DFT results

HSE06 gives a silicon–magnesium defect pair (Si_{Hf}–Mg_{Hf}) in ferroelectric orthorhombic HfO₂ (charge -1, spin 1/2, about C1 symmetry, nucleus: O with 1 Si at 1.89 Å and 2 Hf at 2.09 to 2.21 Å, 2.19 Å from the atom with the most spin) (remark: this charge is never the stable one; the electron may be partly the host's own) an oxygen-17 hyperfine interaction tensor eigenvalue closest to zero of -14.5 MHz, a ¹⁷O principal hyperfine coupling constant (middle by magnitude) of -15.2 MHz, a ¹⁷O principal hyperfine coupling constant (largest in magnitude) of -138 MHz and a core contribution to the ¹⁷O Fermi contact term of 34.9 MHz.